{"compound": "CaAl₂O₄", "space_group": "P2₁", "method": "r2SCAN", "hole mass (at 19° from the normal to the ab plane) [m_e]": 3.5, "hole mass (along b) [m_e]": 7.5, "hole mass (at 19° from a) [m_e]": 9.9}
{"compound": "Na₃AcBi₂Se₆", "space_group": "C2/m", "method": "r2SCAN+rVV10", "nearest neighbours (Bi–Se) [Å]": 2.95, "nearest neighbours (Na–Se) [Å]": 2.95, "nearest neighbours (Ac–Se) [Å]": 3.08}
{"compound": "Y6Ru5Rh", "space_group": "Immm", "method": "r2SCAN", "bulk modulus [GPa]": 119}
{"compound": "Th(CO₃)₂", "space_group": "C2/c", "method": "r2SCAN", "electrons per atom (filled shells, O 2p)": 4.6, "band centre from the valence band top (filled shells, O 2p) [eV]": -2.97}
{"compound": "Ba2CaSb2", "space_group": "P21/c", "method": "r2SCAN+rVV10", "electron mass (at 6° from [10−1]) [m_e]": 0.68, "electron mass (along b) [m_e]": 1.0, "electron mass (at 6° from [101]) [m_e]": 2.0}
{"compound": "Cu₆Au", "space_group": "R3̄m", "method": "r2SCAN", "colour CIELAB (L*)": 87, "colour CIELAB (a*)": 1, "colour CIELAB (b*)": 7, "colour CIELAB (C*)": 7}
{"compound": "Cr₃CoIr₄", "space_group": "I4/mmm", "method": "r2SCAN", "net magnetic moment [μB/atom]": 0.00}
{"compound": "PaHCl", "space_group": "R3̄m", "method": "r2SCAN+rVV10", "sizes of spin moments (with spin-orbit coupling, Pa) [μB]": 0.44, "net spin moment (with spin-orbit coupling) [μB per formula unit]": 0.81}